First-principles data

Calculations on oxygen vacancy with 2 incorporated hydrogen atoms near the interface of amorphous Al2O3 on amorphous InGaZnO4 (1.2 Å into the a-Al2O3 from interface 1) with HSE06 (remark: one site in one model; includes a wider rearrangement of the stack; a lower structure may be missing; the passivant doesn't stay bonded at the defect; its depth differs with its charge; not checked against measurements) yield a BE (positive if bound) vs. 2 separate interstitial H 5.2 Å into a-Al2O3, E_F set at the a-InGaZnO4 CBM of -0.42 eV.